Calculated properties

single Ir adatom on Mo(110) with both in-plane lattice constants reduced by 3% by DFT-PBEsol (remark: not checked against measurements) => E_a for hopping along the fast-diffusion direction 0.848 eV
bare W(110), reaction C6H9* + H2 → hexyne + H* at a full inhibitor layer of 3-hexyne (bound by hexyne → C6H9* + ½ H2; 3.4 per nm²), 1.48 nm² cell by rev-vdW-DF2//r2SCAN+rVV10 (remark: r2SCAN+rVV10 missed its lab check on layers' densities and losses) => final-state energy with products adsorbed, relative to reactants at infinite separation -1.12 eV, overall reaction energy, separated reactants to separated products 2.62 eV, energy cost of desorbing the volatile by-product 3.74 eV
dissociative electron ionisation of an isolated ReCl3 molecule into ReCl2⁺, atomic chlorine and 2 outgoing electrons by CCSD(T)//ωB97X-D3(BJ) (remark: not checked against measurements) => thermochemical threshold at 0 K 12.13 eV
Ti2N (P42/mnm), C trapped at a vacancy of N by r2SCAN+rVV10 on rescaled r2SCAN geometries (remark: not checked against measurements; the lowest interstitial has a host atom off its site, which may take a high barrier to reach; in the undisturbed crystal it would dissolve less, bind to vacancies much more strongly and perhaps move faster) => log10 of the vacancy concentration per host atom required to trap 50% of the C at 100 °C -26.8, log10 of the vacancy concentration per host atom required to trap 50% of the C at 400 °C -14.6, log10 of the vacancy concentration per host atom required to trap 50% of the C at 800 °C -8.9